Calculated properties

Crystal & Space group & Case & Theory & Result \\
\hline
bcc indium & - & (001) surface plane, 9.5 Å film & DFT-PBE & average nearest-neighbour interatomic distance 3.238 Å; slab thickness between the outermost nuclei 7.192 Å; minimum nearest-neighbour distance 3.222 Å \\
rock-salt titanium carbide & Fm$\bar{3}$m & (110) surface plane, 10.7 Å film & DFT-PBE & average nearest-neighbour interatomic distance 2.120 Å; slab thickness between the outermost nuclei 9.197 Å; minimum nearest-neighbour distance 2.035 Å \\
rock-salt niobium carbide & Fm$\bar{3}$m & (001) surface plane, 6.7 Å film & DFT-PBE & average nearest-neighbour interatomic distance 2.167 Å; slab thickness between the outermost nuclei 4.613 Å; minimum nearest-neighbour distance 2.088 Å \\
monoclinic Pb$_{2}$SeTe & C2/m & (100) surface plane, 7.2 Å film & DFT-PBEsol & average nearest-neighbour interatomic distance 2.936 Å; slab thickness between the outermost nuclei 6.199 Å; minimum nearest-neighbour distance 2.882 Å \\
hexagonal aluminum nitride & P$\bar{6}$m2 & atomically thin sheet, 1 layer & rVV10 & average nearest-neighbour interatomic distance 1.807 Å; geometric thickness (center to center of the outermost atoms) 0.000 Å; a-axis length 3.129 Å \\
rhombohedral potassium indium sulfide (KInS$_{2}$) & R$\bar{3}$m & (11$\bar{2}$0) surface plane, 5.8 Å film & DFT-r2SCAN & average nearest-neighbour interatomic distance 2.663 Å; slab thickness between the outermost nuclei 4.715 Å; minimum nearest-neighbour distance 2.407 Å \\
RuB2-type osmium diboride & - & (100) surface plane, 8.6 Å film & DFT-PBEsol & average nearest-neighbour interatomic distance 1.890 Å; slab thickness between the outermost nuclei 7.047 Å; minimum nearest-neighbour distance 1.710 Å \\
2H-indium arsenide & - & (11$\bar{2}$0) surface plane, 8.6 Å film & DFT-r2SCAN & average nearest-neighbour interatomic distance 2.616 Å; slab thickness between the outermost nuclei 6.951 Å; minimum nearest-neighbour distance 2.599 Å \\